| Formula | Space group | System | Functional | Remark | Substitution energy [eV] |
|---|---|---|---|---|---|
| C54 TiSi2 | Fddd | Ag substituting for Ti, 1 in 12 | DFT (r2SCAN) | - | 3.8 |
| La2Pd4AgSi3 | #115 | Li_Pd defect (site 2 of 3), 1 of 16 replaced | PET-OMat-S (machine-learned potential) | - | 1.0 |
| Ba2Zn3In2 | #12 | Al_Zn defect (4-fold site), 1 of 12 replaced | optB88-vdW | doubtful: it includes the strain energy of another functional's geometry | -0.3 |
| CuSO4 | - | N substituting for O (1-fold site) in a sheet, 1 in 16 | DFT (r2SCAN) | not the ground state | 4.0 |
| antiperovskite La3AlN | Pm-3m | Ga substituting for Al, 1 in 8 | MACE-MPA-0 (machine-learned potential) | - | -0.3 |
| In3Al3As4Sb2 | P2 | Cd substituting for In (next to 2 As and 2 Sb), 1 in 6 | DFT (PBEsol) | doubtful | 0.5 |
| α-copper(II) orthovanadate | P-1 | Cu-site B (5-fold site), 1 in 6 | DFT (PBEsol) | doubtful | -3.6 |
| Y2CdGe2 | #127 | Ga_Cd defect, 1 of 6 replaced | DFT (r2SCAN) | - | 0.2 |
| C15 NbCo2 | - | Sb_Nb defect, 1 of 8 replaced | DFT (PBEsol) | doubtful: the cells may be in different spin or electronic states, so their differences needn't come from the stated change | 0.5 |
| Ca3Ni3Ga8 | #2 | Zn_Ga defect (7-fold site), 1 of 16 replaced | DFT (r2SCAN) | - | 0.4 |
| LuRhSn | #157 | Ag_Rh defect (next to 6 Lu and 3 Sn), 1 of 9 replaced | hybrid DFT (HSE06) | doubtful: it includes the strain energy of another functional's geometry | 1.1 |
| stannite Cu2ZnGeS4 | - | Ir_Cu defect, 1 of 8 replaced | rMS-RPBEl | doubtful: it includes the strain energy of another functional's geometry | 3.0 |
| ordered Zr0.5Ti0.5SnSe4 | #156 | Pb_Sn defect (site 2 of 2), 1 of 6 replaced | rVV10 | - | 1.0 |
| Mn2CoAl | #216 | Nb_Co defect, 1 of 8 replaced | DFT (r2SCAN) | doubtful | 0.9 |
| wurtzite GaAs | #186 | Bi_As defect, 1 of 24 replaced | hybrid DFT (HSE06) | doubtful: it includes the strain energy of another functional's geometry | 1.3 |
| ZrPdAl5 | P4/mmm | Ni substituting for Pd, 1 in 4 | PET-OMat-S (machine-learned potential) | - | 0.3 |